copper gold fluoride Cu2AuF8 (P-1), at 300 K by r2SCAN+rVV10 -> phonon frequency below which 50% of the heat is carried 44 1/cm, phonon frequency below which 90% of the heat is carried 152 1/cm
cubic perovskite cesium cadmium chloride by r2SCAN+rVV10 -> 1D u_rms(Cs) at 298 K 0.153 angstrom, 1D u_rms(Cd) at 298 K 0.105 angstrom, 1D u_rms(Cl) at 298 K 0.159 angstrom
zinc oxide (R3m) by r²SCAN (remark: signs depend on the cell's orientation) -> piezoelectric charge constant (d15) -12.1 pC/N, piezoelectric charge constant (d22) -2.6 pC/N, piezoelectric charge constant (d31) -4.6 pC/N, piezoelectric charge constant (d33) 9.2 pC/N
Mo-Al compound Mo3Al8 (C2/m), at 600 K by r²SCAN -> phonon frequency below which 50% of the heat is carried 114 1/cm, phonon frequency below which 90% of the heat is carried 253 1/cm
actinium oxybromide (P4/nmm), at 300 K by r²SCAN -> median v_g of heat-carrying phonons along the direction of lowest κ 0.85 km s⁻¹, median phonon scattering time for heat-carrying modes in the direction of poorest heat conduction 13 ps
BaIBr (Pnma) by r2SCAN+rVV10 -> atomic volume 36.9 Å^3/atom
rubidium lanthanum oxide RbLaO2 (R-3m), at 300 K by r²SCAN -> median group speed of heat-carrying modes in the direction of best heat conduction 2.0 km s⁻¹, median lifetime of heat-carrying phonons along the direction of highest thermal conductivity 5.1 ps
barium manganese tantalum oxide Ba4MnTaO8 (Cmmm) by r2SCAN+U and HSE06 -> optical dielectric constant 4.14, ionic dielectric constant 15.9, refractive index n 2.04, linear birefringence 0.060, normal-incidence reflectivity from ε_∞ 0.116, optical polarizability 27.1 Å³ per formula unit